Compound; System; Method; Remark; Nuclear quadrupole coupling constant C_Q of ¹⁷O [MHz]
amorphous InGaZnO4 of low density (4.75 g/cm³); "O atom (bonded to 2 In and 1 Ga; 2.99 Å from the defect) at an O vacancy (charge 0; the missing O was bonded to 2 In and 1 Zn; nearest metals Zn at 1.6 Å, In at 1.9 Å, In at 2.5 Å, Ga at 3.0 Å and Ga at 3.5 Å)"; LAK on r²SCAN geometries; "such values missed their lab check; a learned potential made the glass"; 4.01